| formula | symmetry | system | theory | remark | result | experimental value |
|---|---|---|---|---|---|---|
| As1 Br1 W1 | - | 2D form, strained +1% along both in-plane axes | rev-vdW-DF2 | without LO-TO splitting | highest optical phonon frequency at Γ 269 cm^-1 | - |
| wurtzite InSb | P6₃mc | - | r2SCAN+rVV10 | doubtful: the gap is so narrow that the bands may be crossed or inverted | computed band gap 0.12 eV | InSb (sphalerite, F-43m): band gap = 0.18 eV (at Γ) |
| Ag1 Co3 Ti2 | R-3m | - | optB88-vdW | - | N(E) within ~0.2 eV of EF 1.622 states/eV per atom; DOS spin polarization near EF -39.22 %; maximum site-projected spin moment 1.029 Bohr magnetons | - |
| Ga1 Ni2 Sb1 | Pmn2₁ | - | MACE-MPA-0 (machine-learned potential) | - | average volume per atom 15.5 Å3/atom | - |